Computed values

Q: What does DFT-PBEsol give for FeB (P6̄m2) (-0.75% [11̄00] uniaxial strain)?
A: The average DOS within approximately ±0.2 eV of the Fermi level is 0.430 states/eV per atom, the mean Fermi velocity ⟨vF⟩ is 3.698 10⁵ m/s, the strain energy per atom is 0.551 meV per atom and the longitudinal stress in uniaxial tension (+) or compression (−) is -2.991 GPa.

Q: What does MS-B86bl give for ZnNi5 (R32)?
A: The average DOS within approximately ±0.2 eV of the Fermi level is 1.151 states/eV per atom, the spin polarization around the Fermi energy is -65.13 % and the max. atomic spin moment ms is 0.570 μ_B.

Q: What does mBEEF give for IrCoCu₂Al₆ (P3m1)?
A: The average DOS within approximately ±0.2 eV of the Fermi level is 0.235 states/eV per atom.

Q: What does optB86b-vdW give for ordered TiIn₀.₈Ga₀.₂ (P4/mmm) (+3% [110] uniaxial strain)?
A: The average DOS within approximately ±0.2 eV of the Fermi level is 0.858 states/eV per atom.

Q: What does HSE06+D3(BJ) give for TiSe₂ (R3̄m) (pressurized to 2 GPa)?
A: The average DOS within approximately ±0.2 eV of the Fermi level is 0.153 states/eV per atom and the mean Fermi velocity ⟨vF⟩ is 4.714 10⁵ m/s.

Task: estimate the DFT (LDA) result for WMoRuCu (Pmm2) (at 10 GPa).
Answer: average DOS within approximately ±0.2 eV of the Fermi level 0.724 states/eV per atom and mean Fermi velocity ⟨vF⟩ 4.071 10⁵ m/s

Task: estimate the DFT-PBEsol result for SbAl₂NAs₂ (Imm2).
Answer: average DOS within approximately ±0.2 eV of the Fermi level 0.296 states/eV per atom

Q: What does TPSS give for Co5Cu (P2/m) (+1.5% biaxial strain in the (010) plane)?
A: The average DOS within approximately ±0.2 eV of the Fermi level is 0.986 states/eV per atom, the spin polarization around the Fermi energy is -69.36 % and the max. atomic spin moment ms is 1.676 μ_B.

Task: estimate the AM05 result for TiNb (Pmm2).
Answer: average DOS within approximately ±0.2 eV of the Fermi level 1.767 states/eV per atom

Q: What does rMS-RPBEl give for CaCoGe (P4/nmm) (at 6 GPa)?
A: The average DOS within approximately ±0.2 eV of the Fermi level is 0.547 states/eV per atom.

Task: estimate the vdW-DF-cx result for Ba₆MgLi (I4/mmm).
Answer: average DOS within approximately ±0.2 eV of the Fermi level 1.474 states/eV per atom

Task: estimate the HISS result for Ca6In2O (Fm-3m).
Answer: average DOS within approximately ±0.2 eV of the Fermi level 0.866 states/eV per atom

Task: estimate the DFT (LDA) result for Cu₃Ag₃Sn₂Bi₂ (Pm) (remark: doubtful).
Answer: average DOS within approximately ±0.2 eV of the Fermi level 0.358 states/eV per atom

Q: What does hybrid DFT (HSE06) give for Ti5Pb (Cmmm)?
A: The average DOS within approximately ±0.2 eV of the Fermi level is 0.658 states/eV per atom, the modulus of rigidity (Hill average) is 59.66 GPa, the E_VRH is 152.9 GPa, the νH is 0.281, the vL (polycrystal) is 5.358 km/s and the polycrystalline shear wave velocity is 2.957 km/s.

Q: What does DFT (r2SCAN) give for SnSb₃ (R3̄m) (-2% [112̄0] uniaxial strain)?
A: The average DOS within approximately ±0.2 eV of the Fermi level is 0.290 states/eV per atom, the strain energy per atom is 2.529 meV per atom and the longitudinal stress in uniaxial tension (+) or compression (−) is -1.357 GPa.

Task: estimate the SCAN result for Au2Pb (Fm-3m).
Answer: average DOS within approximately ±0.2 eV of the Fermi level 0.403 states/eV per atom and mean Fermi velocity ⟨vF⟩ 9.700 10⁵ m/s

Task: estimate the r2SCAN+rVV10 result for Zr₃AlN (Cmcm) (+1% [010] uniaxial strain).
Answer: average DOS within approximately ±0.2 eV of the Fermi level 0.530 states/eV per atom, strain energy per atom 0.958 meV per atom and longitudinal stress in uniaxial tension (+) or compression (−) 1.754 GPa

Task: estimate the AM05 result for Ti₂W₃Ni (C2) (pressurized to 6 GPa).
Answer: average DOS within approximately ±0.2 eV of the Fermi level 0.933 states/eV per atom

Q: What does r2SCAN+rVV10 give for Mn₂Co₃NiAu₂N (Fmm2) (biaxially strained by -2.25% in the (001) plane)?
A: The average DOS within approximately ±0.2 eV of the Fermi level is 0.523 states/eV per atom, the spin polarization around the Fermi energy is -22.15 % and the max. atomic spin moment ms is 3.285 μ_B.

Q: What does DFT-PBEsol give for Zn3PrBi2 (P-3m1) (+3.6% biaxial strain in the (0001) plane)?
A: The average DOS within approximately ±0.2 eV of the Fermi level is 1.550 states/eV per atom, the spin polarization around the Fermi energy is 78.70 %, the max. atomic spin moment ms is 2.124 μ_B, the strain energy per atom is 19.64 meV per atom and the average in-plane stress (σxx + σyy)/2 (tensile > 0) is 3.700 GPa.

Task: estimate the mBEEF result for Fe₂O (P3̄m1).
Answer: average DOS within approximately ±0.2 eV of the Fermi level 0.677 states/eV per atom, mean Fermi velocity ⟨vF⟩ 2.558 10⁵ m/s, spin polarization around the Fermi energy -82.33 % and max. atomic spin moment ms 3.285 μ_B

Q: What does vdW-DF give for ScTa₄Fe₅ (P4/mmm)?
A: The average DOS within approximately ±0.2 eV of the Fermi level is 0.722 states/eV per atom, the spin polarization around the Fermi energy is 67.80 % and the max. atomic spin moment ms is 1.101 μ_B.

Q: What does TASK give for Ta4Nb2C3 (P3m1)?
A: The average DOS within approximately ±0.2 eV of the Fermi level is 0.228 states/eV per atom.

Q: What does DFT (LDA) give for L12 Pt₃In (Pm3̄m) (+1.6% [110] uniaxial strain, lateral dimensions fixed)?
A: The average DOS within approximately ±0.2 eV of the Fermi level is 0.748 states/eV per atom, the mean Fermi velocity ⟨vF⟩ is 3.971 10⁵ m/s, the strain energy per atom is 4.395 meV per atom and the longitudinal stress in uniaxial tension (+) or compression (−) is 5.144 GPa.